formula, symmetry, lab value, method, heat of formation [eV/atom]
chalcopyrite copper gallium sulfide, -, -, DFT (r2SCAN), -0.71
RbBaBiF6, P3, -, DFT (r2SCAN), -3.25
NdCdSn, Pnma, -, DFT (r2SCAN), -0.64
orthorhombic SrCdSiS4, Ama2, -, DFT (r2SCAN), -1.33
orthorhombic HfIrSi, Pnma, -, DFT (r2SCAN), -1.16
α-gallium germanium telluride, -, -, r2SCAN+rVV10, -0.28
rhombohedral NaInS2, R-3m, -, DFT (r2SCAN), -1.11
TlInCl6, C2/m, -, r2SCAN+rVV10, -1.17
monoclinic Li3TaO4 (lithium orthotantalate), P2/c, -, DFT (r2SCAN), -2.72
orthorhombic NaLaSiSe4, Ama2, -, r2SCAN+rVV10, -1.41
orthorhombic Ba(OH)2 (barium hydroxide), Pnma, Ba(OH)2 (phase not stated): formation enthalpy = -946.4 kJ/mol (298 K), r2SCAN+rVV10, -1.96
monoclinic ordered Sn0.5Ge0.5S, P21/m, -, rev-vdW-DF2, -0.43